Computed values

formula & space group & case & functional & calculated bandgap [eV] \\
\hline
GeScTb & - & (001) surface slab, ~8 Å thick, outermost Tb replaced by Lu & hybrid DFT (HSE06) & 0.00 \\
Al$_{7}$Ca$_{3}$Mg$_{2}$(100) surface & C2/m & film 9.2 angstroms in thickness & HSE03 & 0.00 \\
BaCuSbSe$_{3}$(010) surface & P2$_{1}$/m & film 6.2 angstroms in thickness & hybrid DFT (HSE06) & 1.35 \\
BaPd$_{2}$Sr$_{2}$(100) surface & Cmc2$_{1}$ & film 6.7 angstroms in thickness & DFT-LDA & 0.00 \\
Ba2CuZn & P63/mmc & (10-10) surface, 11.5 Å film & hybrid DFT (HSE06) & 0.00 \\
O$_{4}$RhSb & P2$_{1}$/c & - & BLYP & 0.42 \\
CdO$_{3}$SnZn & P2$_{1}$/m & - & r2SCAN+D3(BJ) & 1.04 \\
AlGaNSb(010) surface & Cc & film 3.7 angstroms in thickness & LDA (VWN) & 1.56 \\
NbS$_{2}$Se$_{2}$Sn & P$\bar{1}$ & - & HSE12s & 0.00 \\
Ag$_{2}$PtY(100) surface & I4/mmm & film 8.0 angstroms in thickness & hybrid DFT (HSE06) & 0.00 \\
CsHgNaTe$_{2}$(100) surface & I$\bar{4}$m2 & film 11.9 angstroms in thickness & hybrid DFT (HSE06) & 1.28 \\
MgS2 & R-3m & - & HSE06@PBE & 2.04 \\
magnesium acetylide (MgC$_{2}$) & - & (110) surface slab, ~14 Å thick, outermost C replaced by Ge & HSEsol & 2.23 \\
Li$_{2}$NbO$_{3}$(010) surface & C2/m & film 13.2 angstroms in thickness & DFT (r2SCAN) & 0.91 \\
ordered Ga$_{0.5}$Al$_{0.5}$N(100) surface & Pna2$_{1}$ & film 8.2 angstroms in thickness & hybrid DFT (HSE06) & 3.37 \\
Ga$_{2}$TiZr$_{2}$ & P4/mbm & - & DFT (r2SCAN) & 0.00 \\
Cu$_{2}$GaGeLa(100) surface & P4/nmm & film 6.3 angstroms in thickness & HISS & 0.00 \\
GaInPt$_{4}$Y$_{2}$(10$\bar{1}$0) surface & P$\bar{3}$m1 & film 3.8 angstroms in thickness & HISS+SOC & 0.00 \\
AlIr$_{2}$W & - & (110) surface slab, approximately 10 Å thick & DFT (r2SCAN) & 0.00 \\
Ba$_{2}$Bi$_{3}$O$_{2}$Sr$_{4}$(101) surface & I4/mmm & film 14.9 angstroms in thickness & DFT (PBEsol) & 0.00 \\
Ag$_{4}$Cu(001) surface & Cmcm & film 4.0 angstroms in thickness & DFT-LDA & 0.00 \\
Cr$_{2}$TaW(110) surface & Fm$\bar{3}$m & film 8.6 angstroms in thickness & DFT (PBEsol) & 0.00 \\
As$_{2}$P$_{2}$Pd$_{4}$Zr$_{3}$ & I$\bar{4}$2m & - & HSE12 & 0.86 \\
Co$_{2}$Cr(010) surface & Cmcm & film 6.4 angstroms in thickness & AM05 & 0.00 \\
AlCuPt$_{2}$ & Pmmm & - & r2SCAN+SOC & 0.00 \\
Ag$_{2}$IrZn$_{8}$ & Immm & - & hybrid DFT (HSE06) & 0.00 \\
Pt$_{2}$TiZn$_{2}$(100) surface & C2/m & film 9.2 angstroms in thickness & hybrid DFT (HSE06) & 0.00 \\
ScNbC2 & P63/mmc & - & hybrid DFT (HSE06) & 0.00 \\
CaYCu2Ga4 & Amm2 & (110) surface, 5.3 Å film & hybrid DFT (HSE06) & 0.00 \\
Li4SrAs2 & R-3m & - & hybrid DFT (HSE06) & 1.47 \\
BIr$_{6}$Zr$_{2}$(111) surface & Fm$\bar{3}$m & film 18.6 angstroms in thickness & hybrid DFT (HSE06) & 0.00 \\
CeS2 & Fm-3m & - & hybrid DFT (HSE06) & 1.69 \\